Simulation summary

| Compound | Symmetry | Case | Theory | Result |
|---|---|---|---|---|
| Li2CdBr4 | P-42m, #111 | - | DFT-r2SCAN | hole mass (harmonic mean over directions) 1.289 m_e |
| BSi2P | I-42d, #122 | on the lattice of BSi2As | DFT-PBEsol | theoretical smallest direct gap 0.341 eV |
| Ge9C | R3m, #160 | -0.8% uniaxial strain along [0001] | DFT-HSE06 | theoretical band gap 0.00 eV |
| HfZr2TiO8 | I-42m, #121 | +1% biaxial strain in the (001) plane | G0W0+BSE | binding energy of the lowest direct exciton 0.605 eV; energy of the lowest bright exciton 4.983 eV; refractive index at 589 nm with excitons 2.276 |